{"formula": "triclinic Ga₇AlO₁₂ (gallium aluminum oxide)", "sg": "P1̄", "xc": "r2SCAN", "highest principal lattice thermal conductivity (LTC) at 300 K from an r2SCAN phonon BTE calculation [W m-1 K-1]": 16.20}